1. ScInAl(11-20) slab (P-6m2), 9.3 Å film: DFT-PBEsol workfunction 4.13 eV
2. Cu2Al(10-10) slab (P-3m1), 3.6 Å film: DFT-r2SCAN workfunction 3.95 eV